| compound | system | method | remark | result |
|---|---|---|---|---|
| dissociation of BN(C(CH3)(NCH3))(CH3)* into Me-amd* and B* on the Ru(0001) surface | Me-amd: N,N'-dimethylacetamidinate | r2SCAN+rVV10//rev-vdW-DF2 | not checked against measurements | ΔE of reaction with adsorbates at infinite separation 0.51 eV |
| gas-phase dissociation Et2O → CH3CH2OCH2 + CH3 | parent molecule: diethyl ether | PBE0-D3(BJ)//ωB97X-D3(BJ) | not checked against measurements | BDE(0 K) 3.57 eV |
| Mo(OH) + O⁻ channel of DEA to gaseous MoO(OH) | - | B2GP-PLYP-D3(BJ)//ωB97X-D3(BJ) | not checked against measurements | reaction threshold energy from thermochemistry at 0 K 5.47 eV |
| α-cristobalite SiO2(101) surface with a coverage of 4.9 F/nm² | etch step (*O)3SiF + H(g) → (*O)2SiHF + *O• (H• breaking the Si-O back bond, from the Si side), cell area 1.63 nm² | HSE06-D3(BJ)//r2SCAN+rVV10 | not checked against measurements | E_ads = E(surface + reactant) − E(surface) − E(reactant) -0.02 eV; product energy relative to the separated reactants 1.88 eV |
| a-InGaZnO4 (cooling rate 3 K/ps) | Zn atom (bonded to 4 O; 3.79 Å from the defect) at an O vacancy holding one H (charge -1; as H on metal; the missing O was bonded to 1 In and 2 Ga; nearest metals Ga at 1.6 Å, In at 1.6 Å, Ga at 2.2 Å, In at 3.1 Å and Ga at 3.6 Å) | r2SCAN | not checked against measurements; a learned potential made the glass; metals trap two of the electrons, and in HSE06 such forms are almost never as stable as charge +1; without the cell's charged background, about 0.2 eV higher per unit of positive charge; with the core hole its sign may differ | Zn 1s XPS binding energy shift (initial-state approximation) referenced to the mean of all Zn sites in the defect-free film -0.25 eV; ΔEB(Zn 1s, initial state) with respect to the same site in the defect-free cell -0.12 eV |
| amorphous SiO2 on amorphous InGaZnO4 (model 2) | O vacancy (charge 0; 4.4 Å into the amorphous SiO2 from the interface; nearest its centre are Si at 1.5 Å, Si at 1.5 Å and O at 2.5 Å) in a stack | PBEsol on HSE06 geometries | atoms' shifts narrowly missed their lab check; one small model of the interface | defect-induced initial-state O 1s binding-energy shift for one atom 2.7 Å from the defect center (higher-valued of 2 site types at that distance) 0.04 eV; defect-induced initial-state Si 2p core-level shift for one atom 3.1 Å from the defect center -0.01 eV; defect-induced initial-state O 1s core-level shift for one atom 3.2 Å from the defect center 0.05 eV; defect-induced initial-state O 1s core-level shift for one atom 3.3 Å from the defect center 0.01 eV; defect-induced initial-state O 1s core-level shift for one atom 3.4 Å from the defect center 0.05 eV; defect-induced initial-state O 1s core-level shift for one atom 3.5 Å from the defect center -0.01 eV |
| an isolated pair of neutral Zn and Ir atoms | lowest electronic state found, head-on collision, by centre-of-mass energy | scalar-relativistic MP2 | not checked against measurements; lacks spin-orbit coupling, which matters here | minimum interatomic separation R_min in a collision at 100 eV 1.110 Å |
| gas-phase dissociation CoCp(NH3) → CoCp + NH3 | - | PBE0-D3(BJ)//ωB97X-D3(BJ) | not checked against measurements | BDE(0 K) 1.31 eV |
| amorphous phase of In-Ga-Zn-O with 2:1:3 cation stoichiometry | H atom (neighbours Zn at 1.74 Å (which has 3 O), In at 1.79 Å (4 O); nearest O at 2.54 and 2.85 Å) at an O vacancy holding one H (charge +1; as H on metal; the missing O was bonded to 2 In and 2 Zn; nearest metals In at 1.9 Å, Zn at 1.9 Å, In at 2.4 Å, Zn at 2.4 Å and Zn at 3.7 Å) | LAK on r2SCAN geometries | such values missed their lab check, which had only other elements; a learned potential made the glass | ²H quadrupolar coupling constant (C_Q) 0.064 MHz; asymmetry ηQ of the quadrupole coupling tensor 0.33 |
| Pt(001)/P4mm-BaTiO3(001)/Pt(001) junction in short circuit | 17 cation planes thick, ending in BaO, fcc Pt strained to fit the film, abrupt single-domain model, planes counted from the interface that the polarization points away from | r2SCAN+rVV10 | not checked against measurements | plane-resolved DOS at E = EF in cation plane no. 7 7.9e-07 per eV per cation; plane-resolved DOS at E = EF in cation plane no. 8 8.7e-06 per eV per cation; plane-resolved DOS at E = EF in cation plane no. 9 5.8e-08 per eV per cation; plane-resolved DOS at E = EF in cation plane no. 10 2.7e-06 per eV per cation; plane-resolved DOS at E = EF in cation plane no. 11 4.1e-08 per eV per cation; plane-resolved DOS at E = EF in cation plane no. 12 2.4e-05 per eV per cation |
| (Zn, Si)-codoped w-Al0.75Sc0.25N with Zn on 4.17% and Si on 4.17% of cation sites | σ = 0, monodomain, single SQS configuration, Al32Sc12Si2Zn2N48 | r2SCAN+rVV10 | not checked against measurements | piezoelectric constant e33 2.20 C m⁻²; piezoelectric constant e31 -0.70 C m⁻²; piezoelectric constant e15 -0.29 C m⁻²; piezoelectric modulus e31,f of a laterally clamped film -1.83 C m⁻² |
| hydroxylated monoclinic HfO2(-111) surface (2.3 terminal OH/nm², 2.3 bridging OH/nm²) | surface O atom (bonded to 3 Hf, and to Hf of the adsorbate; 1.1 Å below the adsorbate-free surface's top heavy atom) beside the adsorbed product of the step O-Hf(C5H5)(NMe2)2* + O3 → O-Hf(C5H5)(NMe2)(NMeCH2-OOOH)* (earlier: HfCp(NMe2)3 binds at O-H and loses NMe2 as HNMe2), at a coverage of 0.76/nm² | r2SCAN+rVV10 | the product may have lower forms | min. O-Hf bond distance 2.21 Å; distance from O to its farthest bonded Hf neighbor 2.31 Å; bond length between surface O and adsorbate Hf 2.19 Å |
| non-polar orthorhombic (Pbcn) HfO2 with Lu on 12.5% of the cation sites and Nb on 12.5% of the cation sites | stress-free, one quasi-random Hf24Lu4Nb4O64 cell | r2SCAN+rVV10 | not checked against measurements | shortest axis of the pseudocubic unit cell 4.912 Å; length of the middle pseudocubic axis 5.207 Å; longest pseudocubic lattice parameter 5.720 Å |
| (Nd, H) co-doped anatase TiO2 (1 Nd_Ti + 1 H_i in 8 f.u.) | fully optimized lattice, most stable atomic arrangement found | r2SCAN+rVV10 | this method missed its lab check; the rutile cell is partly reconstructed; these methods wrongly put other TiO2 phases below rutile | total energy referenced to the rutile polymorph -26.7 meV per formula unit |
| gaseous MoCpH | name: (cyclopentadienyl)hydridomolybdenum | binary-encounter-Bethe (BEB) theory on Hartree-Fock orbitals with an ωB97M-V threshold | not checked against measurements; Hartree-Fock's electronic state may differ from DFT's; a ground state's spin is unsure | peak total electron-impact ionisation cross-section 16.8 Å²; peak position of the electron-impact ionization cross section 70 eV |
| carbon dangling bond back-bonded to three silicon atoms near the interface of SiO2 with the (11-20) face of 4H-SiC | interface 1, 0.9 Å inside the 4H-SiC | HSE06 | one site in one model; this method failed its lab check | effective correlation energy U (negative for negative-U behavior), charge state 0 2.02 eV |